DFT results

According to r2SCAN+rVV10, a slab model of the antipolar orthorhombic Pbca ZrO2 (001) surface (free-standing, 6 cation layers) (10.1 × 5.3 × 5.1 Å indexing cell, bare, 1 Zr replaced by Ge per 53 Å² cell, dopants in the top cation layer) (remark: not checked against measurements) has an average effective coordination number of Ge of 3.9, an average Ge bond length of 1.761 Å, a mean Bader charge qB of germanium of 2.43 e and an average bond vector change in regions remote from the dopants of 0.02 Å.
At the DFT-LDA level, Ca-substituted rocksalt BaO (2 Ca_Ba per 16-f.u. cell) (one quasi-random cell, stress-free, space group Fmm2, pseudocubic axes a ≤ b ≤ c) (remark: the same calculation in PBEsol on the r2SCAN+rVV10 structure missed its lab check) shows an electronic dielectric constant along a of 4.33, a relative permittivity at optical frequencies for E ∥ b of 4.33 and an ε∞ (E ∥ c) of 4.28.
At the LAK on r2SCAN geometries level, an O atom (bonded to 3 In and 1 Zn; 3.00 Å from the defect) at an O vacancy with one H 2.5 Å away (charge -1; as H on metal; the missing O was bonded to 2 In and 2 Zn; the metals nearest to the vacant site are In at 1.6 Å, In at 1.9 Å, In at 2.5 Å, Zn at 2.5 Å and Zn at 2.8 Å) in amorphous In-Ga-Zn oxide (In:Ga:Zn = 5:1:6) (remark: such values missed their lab check; a learned potential made the glass; it may ionize in a larger cell; metals trap two of the electrons, and in HSE06 such forms are almost never as stable as charge +1; includes a lasting rearrangement of the glass; the sign means little, as η is near 1) shows a ¹⁷O quadrupole coupling constant (C_Q) of 2.40 MHz.
According to r2SCAN with semicore states, an O atom (bonded to 2 In and 1 Ga at 1.88 to 2.04 Å) in amorphous In-Ga-Zn-O (In:Ga:Zn = 2:3:1) (no defects, quench #5) (remark: such values missed their lab check; a learned potential made the glass) has a ¹⁷O quadrupole coupling constant (C_Q) of 5.29 MHz.
According to ωB97M-V/SMD//B3LYP-D4, the aqueous cleavage of the Sn-O bond of SnF3-OSn(OH)3 (a cluster model of SnO2) by H2O2 (keeping its O-O bond) (3 further explicit waters, etchant at 1 mol/L, a path on which the metal first binds the new group) (remark: this method missed its lab check; includes the metal's uptake of water; the metal may hold too few waters; forms with a further bridge, which can be much lower, were left out) has a free energy of the pre-reaction complex with respect to the isolated reactants at 25 °C of -138.0 kJ/mol, a Gibbs free energy of the first transition state (Sn-O bond formation) relative to the separated reactants at 25 °C of -102.7 kJ/mol, a ΔG of the first intermediate (bond unbroken, new non-aqua ligand on the metal) vs. separated reactants at 25 °C of -124.2 kJ/mol, a G_rel of the 2nd TS (2 H transfers, T = 25 °C, zero at isolated reactants) of -92.9 kJ/mol, a Gibbs free energy of the second intermediate (bond intact, new non-water ligand on the metal) relative to the separated reactants at 25 °C of -150.0 kJ/mol and a ΔG(separated reactants → Sn-O cleavage TS3) at 25 °C of -93.7 kJ/mol.
According to ωB97M-V/SMD//B3LYP-D4 with no outer waters, the aqueous [Sr(C6H5O7)(OH)(H2O)4]²⁻ ion (distorted square antiprismatic, singlet, ligand bound by 1 alcohol OH and 2 carboxyl O, protonated at coordinated alcohol O; ligand, in any protonation state: citrate) has a Wiberg bond order, Sr–carboxyl O (minimum) of 0.05, a WBI_max for Sr–O(carboxyl) of 0.07, a WBO(Sr–OH, ligand alcohol) of 0.04, a WBI(Sr–OH) of 0.05, a smallest Wiberg bond order among the Sr–OH2 bonds of 0.04 and a largest Sr–water Wiberg bond order of 0.05.
According to HSE06 hybrid DFT, As on the O site (AsO) in monoclinic ZrO2 (P21/c) (O site with 3 Zr ligands, mean bond length 2.09 Å, net spin moment 1 μB when the charge is 0 and 0 μB when it is -1) (remark: it has rearranged away from the named sites; one charge is never the lowest (negative U); such values missed their lab check) has a Franck–Condon relaxation energy in charge state 0 after a vertical transition from charge state -1 of 0.89 eV, a Huang–Rhys factor S for relaxation in charge state 0 from the geometry of charge state -1 of 22, a ħω_eff, charge state q = 0, along the 0/-1 configuration coordinate of 32 meV, a Franck–Condon relaxation energy in charge state -1 after a vertical transition from charge state 0 of 0.91 eV, a Huang–Rhys factor S for relaxation in charge state -1 from the geometry of charge state 0 of 22 and a ħω_eff, charge state q = -1, along the 0/-1 configuration coordinate of 34 meV.
According to r2SCAN meta-GGA, Pd on the Al site (PdAl) in wurtzite AlN (total magnetic moment 3 μB for q = 0 and 2 μB for q = -1) (remark: such values missed their lab check) has a Franck–Condon relaxation energy in charge state 0 after a vertical transition from charge state -1 of 0.53 eV, a Huang–Rhys factor S for relaxation in charge state 0 from the geometry of charge state -1 of 8.5, a ħω_eff, charge state q = 0, along the 0/-1 configuration coordinate of 49 meV, a Franck–Condon relaxation energy in charge state -1 after a vertical transition from charge state 0 of 0.55 eV, a Huang–Rhys factor S for relaxation in charge state -1 from the geometry of charge state 0 of 8.8 and a ħω_eff, charge state q = -1, along the 0/-1 configuration coordinate of 50 meV.
At the HSE06 hybrid DFT level, Li on Zn's site next to N on O's site in InGaZnO4 (P2/m) (with its cations ordered, on the O site with 2 Ga + 2 Zn neighbours at a mean 1.99 Å, net spin 1 μB at charge +3 and 2 μB at charge +2, in a metastable form at charge +2) (remark: one charge is never the lowest (negative U)) shows a configuration coordinate displacement ΔQ for the +3/+2 transition of 3.91 amu^½ Å and a max. atomic displacement, +3/+2 of 0.31 Å.
At the RPBE//r2SCAN+rVV10 level, the reaction PHC(CH3)3* → PH2* + CH2C(CH3)2(g) (β-hydride elimination; the group's β H atom goes to the P atom that bore the alkyl) at the two atoms of one dimer (Ge-PHC(CH3)3 and Ge-H) on otherwise H-saturated Ge(001)(2×1) (surface cell area 2.56 nm²) (remark: not checked against measurements; a lower path may exist; its electronic state is in doubt) shows an activation energy of 2.10 eV and an Ea,rev (from adsorbed products) of 1.60 eV.
According to r2SCAN+rVV10, the reaction La-O + HBr → La-Br + H-O of one molecule with one La-O bond in La2Si2O7 (amorphous) (reacting bond 2.64 Å, picked for a low product, attacked La CN(O) = 9, leaving O CN(La) = 3, angles to the bond 95°/138°, in the product) (remark: a learned potential made the glass; other bonds change too; the molecule falls apart with no barrier; the attacked bond doesn't fully break) has a La–O distance (attacked atom to leaving atom) of 3.03 Å, a r(La_attacked–Br_molecule) of 3.65 Å, a Br–H distance (Br from the molecule, H the transferred atom) of 2.91 Å and a distance between the leaving-group oxygen and the transferring hydrogen of 0.98 Å.
According to rev-vdW-DF2 on r2SCAN+rVV10 geometries, the reaction P-O + H2S → P-SH + H-O of one molecule with one P-O bond in phosphosilicate glass with one P to eight Si (modelled as Si32P4O74) (mean over 3 typical bonds) (remark: the same calculation in r2SCAN+rVV10 missed its lab check on reaction energies; the glass is a bond-switching model) has a net reaction energy E_rxn (reference: molecule in vacuum and empty glass matrix, negative values favorable) of 0.89 eV.
According to r2SCAN meta-GGA, V_Al near the Si3N4/Al0.25Ga0.75N interface on the polar faces of Al0.25Ga0.75N (5.8 Å into the Al0.25Ga0.75N from interface 1, the metal face, (0001), of Al0.25Ga0.75N against Si3N4, at a site bonded to 4 N, Fermi level at the VBM of Al0.25Ga0.75N, against fcc Al) (remark: one site in one model; the defect moves or rebonds away from this site; not checked against measurements) has a defect formation energy in charge state +3 of 8.32 eV, a defect formation energy in charge state +2 of 8.88 eV and a defect formation energy in charge state +1 of 9.30 eV.
According to r2SCAN+rVV10, the band of the antisymmetric C-H stretch of CH3 bonded to Si (6 modes per cell) at the reacting site after the step SiMe3(NMe2) → SiMe3* + NMe2* on clean α-quartz SiO2(0001), its surface capped by siloxane (Si-O-Si) bridges (1.4 nm² supercell) (remark: the product may have lower forms) has an average length of the bonds undergoing the stretching vibration of 1.093 Å and a k∥ (Cartesian, interatomic, along the bond) of 30.3 eV/Å².
At the r2SCAN on HSE06 geometries level, the B–Mg complex (BC–MgC) in diamond (C) (charge 0, spin 1/2, about Cs symmetry, nucleus: C with 3 C at 1.48 to 1.50 Å and 1 Mg at 1.92 Å, with the most spin) shows a Voronoi spin population of the atom of 0.435 electrons.
According to r2SCAN meta-GGA, a free-standing [0001] nanowire (d = 1.22 nm) of Cu2Al3 (P-3m1) (40 atoms per unit cell, composition Al24Cu16) has a density of states at the Fermi level of 0.487 states/(eV atom).
According to r2SCAN meta-GGA, an O atom (bonded to 4 Zn; 3.29 Å from the defect) at an O vacancy (charge 0; the missing O was bonded to 1 In and 3 Zn; nearest metals Zn at 1.7 Å, Zn at 1.8 Å, In at 2.2 Å, Zn at 2.7 Å and In at 3.0 Å) in amorphous In-Zn oxide (In:Zn = 1:2) (remark: not checked against measurements; a learned potential made the glass; it may ionize in a larger cell; includes a lasting rearrangement of the glass; with the core hole its sign may differ) has an O 1s BE shift (initial state only) vs. mean O BE of the defect-free film of 0.27 eV and an O 1s binding energy shift in the initial-state approximation, relative to the same atom without the defect of -0.02 eV.
According to r2SCAN on HSE06 geometries, Ir on the Hf site (IrHf) in monoclinic HfO2 (charge -2, spin 1/2, about C1 symmetry, nucleus: O with 1 Ir at 1.99 Å and 3 Hf at 2.11 to 2.25 Å, 1.99 Å from the atom with the most spin) (remark: this charge is never the stable one; in a test radical the isotropic part was over 25% off the all-electron value) has a ¹⁷O isotropic hyperfine coupling constant of -13.1 MHz and an anisotropic ¹⁷O hyperfine coupling constant b (A∥ = a + 2b) of -10.2 MHz.
According to r2SCAN meta-GGA, the nearest metal to an H on metal at an O vacancy holding two H (charge 0) in amorphous gallium-zinc oxide (1:2 Ga:Zn) (remark: such values missed their lab check; a learned potential made the glass; some sites include a lasting rearrangement of the glass) has an average magnitude of C_Q(⁶⁷Zn) over 7 such Zn sites of 25.4 MHz, a smallest absolute ⁶⁷Zn quadrupole coupling constant C_Q among 7 sites occupied by Zn of 13.6 MHz, a maximum magnitude of the ⁶⁷Zn quadrupolar coupling constant C_Q over 7 sites where that atom is Zn of 52.5 MHz, a spread (1 s.d.) in the absolute value of the nuclear quadrupole coupling constant C_Q of ⁶⁷Zn among 7 sites where the atom is zinc of 13.0 MHz, a mean absolute ⁷¹Ga NQCC (C_Q) across 7 sites where that atom is Ga of 17.0 MHz and a lowest absolute value of e²qQ/h (C_Q) for ⁷¹Ga among 7 such sites occupied by gallium of 11.7 MHz.
According to r2SCAN meta-GGA, the Au–S complex (AuSi–SSi) in diamond cubic Si (Fd-3m) (minimum-energy configuration at every charge state) (remark: the spin is unsure) has a relaxation volume for q = +1, EF at the VBM of 3.3 Å^3, a relaxation volume ΔV_rel of the +1 charge state, Fermi energy at the conduction band edge of 0.5 Å^3, a dE_f/dε_∥ ((001) biaxial strain, tension positive, charge state +1, EF = E_VBM) of -26 meV/%, a rate of change of the formation energy with uniaxial-stress tensile strain along [110], q = +1, Fermi energy at the valence band edge, lowest value over orientations of -41 meV/% and an upper limit over orientations of the formation energy vs. tensile strain slope, uniaxial stress along [110], charge +1, Fermi energy at the valence band edge of 17 meV/%.
According to DD-PBE0 on HSE06 geometries, the Fe–Li complex (Fe_Ga–Li_i) in wurtzite GaN (charge 0, spin 2, about Cs symmetry, nucleus: Ga with 4 N at 1.92 to 1.95 Å, 3.01 Å from the atom with the most spin) (remark: the isotropic part lacks core polarization) has an A_iso(⁶⁹Ga) of 8.84 MHz and an axial hyperfine coupling constant b of ⁶⁹Ga (with A∥ = a + 2b) of 0.80 MHz.
At the ωB97X-D3(BJ) level, the transition state of the gas-phase oxidative addition TaHCp2 + CH4 → TaH2(CH3)Cp2 (singlet path) shows a d(C–H) of the breaking bond of 1.43 Å, a MBO(C–H) for the breaking bond of 0.35, a bond-forming Ta···C distance of 2.44 Å, a MBO of the forming Ta–C bond of 0.62, a bond-forming Ta···H distance of 1.76 Å and a MBO of the forming Ta–H bond of 0.57.
According to HSE06 on r2SCAN+rVV10 geometries, P21/c-phase ZrO2 with 6.25% of the cation sites taken by Y and 3.12% of the anion sites taken by H (zero pressure, one Zr30Y2O62H2 SQS) (remark: not checked against measurements) has a calculated bandgap energy (counting any defect levels) of 5.3 eV.
According to transition-state theory on r2SCAN+rVV10 with PBEsol's prefactor, an adsorbed Ti monomer on Rh(111) stretched biaxially by 3% (remark: not checked against measurements; the slab's magnetism may be an artefact) has a hopping rate per path in the easiest direction at 25 °C of 1.4e+07 s⁻¹, a hopping rate per path in the easiest direction at 100 °C of 1.7e+08 s⁻¹, a hopping rate per path in the easiest direction at 250 °C of 2.8e+09 s⁻¹ and a hopping rate per path in the easiest direction at 400 °C of 1.3e+10 s⁻¹.